First-principles data

According to PBEsol, NaCdAsO4 (I-4, #82) (lattice parameters set to NaZnAsO4 values) has a conduction-band effective mass of 0.39 mₑ.
At the MACE-MPA-0 (machine-learned potential) level, Li7Pt2 (P-31m, #162) shows an average volume per atom of 15.8 Å^3/atom.